Calculated properties

* Au3GaTe4 in I-42m: GGA-PBEsol density of states within about 0.4 eV of the Fermi energy 0.472 states/eV per atom
* AgAuIn2 in P2_1/c, No. 14, 2 + 2 superlattice: GGA-PBEsol density of states within about 0.4 eV of the Fermi energy 0.323 states/eV per atom